Simulation summary

| Compound | Space group | Method | Bulk modulus [GPa] |
|---|---|---|---|
| La4Y2O9 | R3, No. 146 | DFT (PBEsol) | 128 |
| rock salt scandium phosphide | - | DFT (PBE) | 98 |